Within r2SCAN+D3(BJ), Ga2SSe [R3m, No. 160] ([1-100]–[0001] shear strain: +3.38%) (remark: doubtful) is found to have an electron effective mass of 0.40 electron masses.